{"compound": "(001) Fe3Pd2CuSb3 surface", "space_group": "Cmme", "method": "RPBE", "ΔE_ads(OH) at the RPBE level [eV]": 0.86, "ΔE_ads(COOH) at the RPBE level [eV]": 0.29, "DFT-RPBE adsorption energy of OH relative to that of COOH [eV]": 0.57}